When substitutional lead on the indium site (Pb$_{In}$) in AlGa$_2$InP$_4$ in P3m1 (1 out of 4) is calculated with GGA-PBEsol, the substitution energy is 1.6 eV.
We ran r²SCAN on neutral indium on the barium site (In$_{Ba}$) in InPt$_4$Ba in F$\bar{4}$3m (periodic cell with 24 atoms) and found that its density of states within about 0.4 eV of the Fermi level is 0.440 states/eV per atom.
When the (110) surface of Ta5Pd in P4/mmm (9.3 Å film) is calculated with r2SCAN+SOC (remark: doubtful: it includes the strain energy of another functional's geometry), the surface energy is 2.5 J/m2.
When neutral platinum on the germanium site (Pt$_{Ge}$) (site 2 of 3) in CuPt$_3$Ba$_2$Ge$_4$ in P$\bar{4}$m2 (periodic cell with 30 atoms) is calculated with r²SCAN, the mean outward shift of the defect site's first shell of neighbours is 0.109 Å and the largest shift of a host atom is 0.120 Å.
When N substituting for O (site 2 of 2) in LuGe2TaO8 in I-4 (1 in 16) is calculated with HSE, the calculated widest gap near the Fermi level is 2.855 eV, the calculated gap between filled and empty levels is 2.855 eV, the net spin moment of the cell is 1 μB and the largest spin moment on one atom is 0.649 μB.
When HfPd2Cu in P4/mmm is calculated with r²SCAN, the density of states within about 0.2 eV of the Fermi level is 0.290 states/eV per atom and the mean Fermi velocity is 6.739 10⁵ m/s.
We ran GGA-PBEsol on Fe$_4$TaHf$_5$ in P4/mmm and found that its volume is 16 Å³/atom.
We ran r²SCAN on a neutral aluminum interstitial (Al$_{i}$) in AlIn$_4$P$_4$Sb in Cm (periodic cell with 30 atoms) and found that its calculated widest gap near the Fermi level is 0.258 eV and its calculated gap between filled and empty levels is 0.000 eV.
We ran LDA on a neutral Ge vacancy in Sr3AuIn3Ge2 in P31m (27-atom cell, from the pure elements) (remark: doubtful: it includes the strain energy of another functional's geometry) and found that its formation energy is 1.4 eV.
We ran rVV10 on a sheet of Pd2SeS3 in Pc (1 layer) and found that its electron affinity is 4.8 eV.
When RhPd$_3$La$_4$ in Cm is calculated with GGA-PBEsol, the bulk modulus is 77 GPa.
We ran AM05 on substitutional indium on the silicon site (In$_{Si}$) in Rh$_5$Ge$_2$Si in Pbam (1 out of 4) and found that its density of states within about 0.4 eV of the Fermi level is 0.543 states/eV per atom.
When a two-dimensional (2D) nanosheet of V$_2$CS$_2$ in P$\bar{3}$m1 (2-layer slab) is calculated with r2SCAN+D3(BJ), the density of states within about 0.2 eV of the Fermi level is 0.327 states/eV per atom.
When Ge$_4$Sb$_2$Te$_5$Se in Pm is calculated with rVV10, the density of states within about 0.4 eV of the Fermi level is 0.294 states/eV per atom and the energy of mixing from Ge2SbSe3 and Ge2SbTe3 in the P21/m structure is -2.216 meV/atom.
We ran r²SCAN on substitutional titanium on the niobium site (Ti$_{Nb}$) in NbAlSrO$_5$ in C2/c (1 out of 4) and found that its lattice constant a is 6.859 Å, its lattice constant b is 9.116 Å, its lattice constant c is 7.430 Å, its mean distance from the doped site to its 6 nearest neighbours is 1.953 Å and its change in volume per atom is -0.480 %.
When C substituting for O (site 3 of 3) in CaV2O6 in C2/m (1 in 18) is calculated with PBEsol+SOC (remark: doubtful: differences from other cells or methods may come from unequal k-meshes, smearings or other settings), the largest spin moment on one atom is 0.666 μB.
We ran LDA on neutral nitrogen in an interstitial position (N$_{i}$) in MnCrV$_2$ in Fm$\bar{3}$m (32-atom cell, chemical potentials of the pure elements) (remark: doubtful: it includes the strain energy of another functional's geometry) and found that its formation energy is -1.8 eV.
When Mn substituting for Ti in γ-TiCu in P4/nmm (1 in 16) is calculated with r²SCAN, the density of states within about 0.4 eV of the Fermi level is 0.581 states/eV per atom, the spin polarisation near the Fermi level is 7.03 %, the net spin moment of the cell is 2.151 μB and the largest spin moment on one atom is 3.725 μB.
When substitutional cadmium on the yttrium site (Cd$_{Y}$) (next to 1 Sn and 5 Te) in SnY$_4$Te$_4$ in C2/m (Cd doping level: 12.5%) is calculated with r2SCAN+SOC, the density of states within about 0.4 eV of the Fermi level is 0.214 states/eV per atom.
We ran SevenNet-0 (machine-learned potential) on TaTiNi10 in C2/m and found that its bulk modulus is 217 GPa.
When a rocksalt BiGd(001) slab (15.7 Å thick film) is calculated with SOGGA (remark: doubtful: it includes the strain energy of another functional's geometry), the surface energy is 0.6 J/m2.
When a two-dimensional (2D) nanosheet of SnVSe$_4$ in C2/m (2-layer slab) is calculated with r²SCAN, the work function is 5.8 eV.
We ran rev-vdW-DF2 on the (001) surface of Ti3Nb2 in I4/mmm (21.8 Å film) and found that its density of states within about 0.2 eV of the Fermi level is 1.755 states/eV per atom.
When ReB2-type RuB$_2$ is calculated with LDA, the density of states within about 0.2 eV of the Fermi level is 0.378 states/eV per atom.
We ran GGA-PBEsol on a Ti$_3$MgO$_6$(11$\bar{2}$0) slab in R$\bar{3}$ (10.3 Å thick film) and found that its ionization potential is 4.1 eV.
When In$_2$Li$_3$ in R$\bar{3}$m is calculated with AM05, the density of states within about 0.2 eV of the Fermi level is 0.206 states/eV per atom.
We ran HSE on an AuNi$_2$La$_2$(110) slab in Cmmm (11.3 Å thick film) and found that its work function is 2.6 eV.
When MgHg2Zn2Te5 in I-4m2 is calculated with r²SCAN, the volume is 32 Å³/atom.
When substitutional germanium on the aluminum site (Ge$_{Al}$) (4-fold site) in Al$_3$GaCu$_4$Y$_2$ in C222 (1 out of 9) is calculated with LDA, the density of states within about 0.4 eV of the Fermi level is 0.473 states/eV per atom.
When a two-dimensional (2D) nanosheet of ReMoS$_4$ in Pm (2-layer slab) is calculated with HSEsol, the electron effective mass is 1.05 m_e.
When a PtCaBa(100) slab in P4/nmm (7.1 Å thick film) is calculated with HSE03, the work function is 2.6 eV.
When SnAlTiPbO$_6$ in Pm is calculated with N12, the density of states within about 0.4 eV of the Fermi level is 0.218 states/eV per atom and the highest zone-centre vibration of the computed cell is 804.6 cm⁻¹.